[r2SCAN+rVV10] a 3-atom Ti cluster on α-cristobalite SiO2(101) with 4.9 single silanols per nm², unreacted with the surface (remark: this method missed its lab check; may include a change of the surface itself; rests on an intact structure that is metastable against reacting with the surface; the flat form isn't level): energy of the heaped or upright form less the flat-lying form = 0.85 eV
[LAK on r2SCAN geometries] amorphous In-Ga-O with In:Ga = 1:5, Ga atom (bonded to 4 O; 3.33 Å from the defect) (the lower in coupling of 2 such) at an O vacancy (charge +2; the missing O was bonded to 3 Ga; nearest metals Ga at 2.0 Å, Ga at 2.1 Å, Ga at 2.5 Å, In at 3.0 Å and Ga at 3.3 Å) (remark: such values missed their lab check; a learned potential made the glass; the sign means little, as η is near 1): ⁷¹Ga C_Q = -18.0 MHz
[HSE06 on r2SCAN geometries] In-Ga-Zn oxide (amorphous, 4:2:3 metal atomic ratio), Zn atom (bonded to 5 O at 1.98 to 2.32 Å), quenched, defect-free, sample ID 4 (remark: such values missed their lab check; a learned potential made the glass): ⁶⁷Zn NMR quadrupolar coupling parameter C_Q = -11.4 MHz
[r2SCAN+rVV10] hydroxylated α-Al2O3(0001), with 15.3 bridging OH per nm², reaction O-H* + Ti(OiPr)4 → O-Ti(OiPr)3* + iPrOH (first ligand exchange), 1.37 nm² cell: new Ti-O bond length in the product = 1.90 Å
[r2SCAN+rVV10] a-TiO2 with a surface OH coverage of 4.1 per nm², reaction [C4H12NSi]* + Ru(tmm)(CO)3 → [C4H12NSi]Ru(tmm)(CO)2* + CO (Ru(tmm)(CO)3 = tricarbonyl(trimethylenemethane)ruthenium) at a full inhibitor layer of bis(dimethylamino)dimethylsilane (bound by SiMe2(NMe2)2 + H* → SiC4H12N* + C2H7N; 2.0 per nm²), less one molecule per cell,, simulation cell cross-section 1.46 nm² (remark: an unconfirmed saddle; one patch of a glass that a learned potential made): reacting Ru···N separation at the transition state = 3.28 Å, reacting Ru···C separation at the transition state = 3.10 Å
[PBEsol ΔSCF on r2SCAN+rVV10 geometries] clean (10-10) surface of GaN, surface Ga atom (bonded to 3 N, and to Cl of the adsorbate; 0.1 Å above the adsorbate-free surface's top heavy atom) beside reacted BCl3 (split into BCl2 (on N) and Cl (on Ga)), 1.01 nm⁻² coverage (remark: its lab check passed, but had no case like this; its calibration, in a metal, may not carry over; other products may be lower): Ga 2p3/2 BE (vs. E_vac of the adsorbate-free surface, one-point calibration to experiment) = 1121.47 eV
[r2SCAN on r2SCAN+rVV10 geometries] bare W(110), N atom (in C8H23N4Ti; bonded to 2 C and Ti, and to W of the surface; one of 3 alike) of reacted Ti(NMe2)4 (split into C8H23N4Ti (on W) and H (on W)), coverage 0.88 per nm² (remark: other products may be lower): Bader charge on N in the ground state = -1.31 e, N Bader charge (core-hole state, incl. hole charge) = -1.24 e, screening electrons gained by the adsorbate with the core hole (Bader count, which overstates charge transfer) = 0.79, initial-state ΔBE(N 1s) range across like atoms (max − min) = 0.45 eV
[RPBE ΔSCF on r2SCAN+rVV10 geometries] clean Si-Co-Si trilayer-terminated CoSi2(111), C atom (bonded to 3 H and Al; one of 2 alike) of intact adsorbed AlMe3, 0.91 nm⁻² coverage (remark: not checked against measurements; at best metastable, as a reacted form is lower): shift in C 1s binding energy from that of C bonded to 3 H and Al in gaseous trimethylaluminum (TMA), after adding the surface's pre-adsorption work function = -1.48 eV
[HISS] cubic C (No. 227), Al_C defect, overall spin moment 1 μB when the defect charge is 0, 0 μB when it is -1 (remark: such values missed their lab check): Franck–Condon relaxation energy in charge state 0 after a vertical transition from charge state -1 = 0.28 eV, Huang–Rhys factor in charge state 0, starting from the geometry of charge state -1 = 2.4, accepting-mode phonon energy ħΩ for charge state 0, along the 0/-1 configuration coordinate = 113 meV, Franck–Condon relaxation energy in charge state -1 after a vertical transition from charge state 0 = 0.32 eV, Huang–Rhys factor in charge state -1, starting from the geometry of charge state 0 = 2.5, accepting-mode phonon energy ħΩ for charge state -1, along the 0/-1 configuration coordinate = 129 meV
[r2SCAN+rVV10] clean (100) surface of MgO, top Mg atom (originally bonded to 5 O) carrying 1 dmae (the surface has 1 H on its O atoms; dmae = 2-dimethylaminoethoxide), 1.41 nm^2 surface supercell: Bader charge on Mg = 1.75 e, Σq_Bader over the ligands = -0.85 e, outward shift of the Mg atom = 0.17 Å, minimum Mg-surface bond length = 2.06 Å, residual coordination number of the Mg atom to the surface = 5
[PBEsol] O at the coincidence interface of Rh(111) with N-terminated TiN(111), one solute atom per 1.00 nm², matched at 16:13 surface cells, rotated by 13.9°, TiN strained by -0.4% and -0.4% (remark: the same calculation in r2SCAN missed its lab check; an idealized interface, with no sites tried inside the TiN): change in ideal work of separation per segregant atom, Rice-Wang thermodynamic model, segregant on the TiN fracture surface (negative if embrittling) = -0.21 eV
[HSE06 on r2SCAN geometries] reduced-density amorphous InGaZnO4 (ρ = 5.24 g cm⁻³), O atom (bonded to 3 In at 2.08 to 2.26 Å), quenched, defect-free, sample ID 5 (remark: such values missed their lab check; a learned potential made the glass): ¹⁷O QCC (C_Q) = -2.42 MHz
[PBEsol] hexagonal Ru (No. 194), [0001] tensile deformation with full transverse and shear relaxation (remark: past the first instability in r2SCAN): true tensile stress at 7.5% strain = 37.0 GPa, true tensile stress at 10% strain = 45.3 GPa, true tensile stress at 12.5% strain = 51.2 GPa, true tensile stress at 15% strain = 54.2 GPa, true tensile stress at 17.5% strain = 54.9 GPa, true tensile stress at 20% strain = 54.5 GPa
[RPBE//rev-vdW-DF2] H-transfer step from adsorbed CH2C to the Pt(111) surface, CH2C* → CHC* + H*: energy barrier for the surface reaction from the adsorbed initial state = 1.62 eV
[r2SCAN with HSE06 band edges + a polaron self-interaction correction] rutile GeO2 (No. 136), Cl_i defect, under the most favourable growth conditions for the dopant, Δμ_Cl = -1.2 eV relative to the elemental phase (remark: a lower state may be missing; not checked against measurements): ΔEf(q = 0) with the Fermi energy at the VBM = 10.36 eV
[transition-state theory on r2SCAN+rVV10] a-MoO3 with 4.1 OH/nm² (Mo native oxide model), reaction C3H9OSi* + H2 → C3H10OSi + H* at a full inhibitor layer of (dimethylamino)trimethylsilane (bound by SiMe3(NMe2) + H* → SiC3H9* + C2H7N; 2.7 per nm²), 1.46 nm² periodic slab, gas held at 10 Pa (remark: this method missed its lab check on layers' densities and losses; a higher saddle may lie on the way; one patch of a glass that a learned potential made): activation energy for reaction out of the adsorbed state from the Arrhenius equation at 250 °C = 1.29 eV, log10 of the frequency factor for reaction of the adsorbed molecule in s⁻¹ at 250 °C = 11.2, common logarithm of the forward reaction rate coefficient (per second, from the adsorbed state) at 250 °C = -1.2, log10 of the backward rate constant (s⁻¹) at 250 °C = 7.5, log10 of the reaction probability per impingement at T = 250 °C = -15.7